Calculated properties

Compound  Symmetry  Case  Functional  Remark  Highest zone-center phonon [cm⁻¹]
Mn4Si7  P-4c2  +1.6% uniaxial strain along [001], other dimensions held  r²SCAN  without LO-TO splitting  538
Cd$_{2}$CoC$_{10}$N$_{4}$O$_{8}$H$_{14}$Cl$_{4}$  P-1, triclinic  -  GGA-PBEsol  doubtful; without LO-TO splitting  3361